Calculated properties

Formula; Symmetry; Case; Theory; Remark; Isotropic ⁶⁹Ga hyperfine coupling a [MHz]; Axial ⁶⁹Ga hyperfine coupling b (A∥ = a + 2b) [MHz]
wurtzite GaN; -; indium–iron complex (InGa–FeGa), charge 0, spin 5/2, about Cs symmetry, nucleus: Ga with 4 N at 1.93 to 1.96 Å, 3.22 Å from the atom with the most spin, mean of 2 alike; DD-PBE0 on HSE06 geometries; the isotropic part lacks core polarization; 5.86; 1.23
zinc-blende GaAs; F-43m; Hf on Ga's site, charge 0, spin 1/2, about D2 symmetry, nucleus: Ga with 4 As at 2.45 to 2.46 Å, 4.04 Å from the atom with the most spin, mean of 4 alike; DD-PBE0 on HSE06 geometries; the isotropic part lacks core polarization; 113; 1.62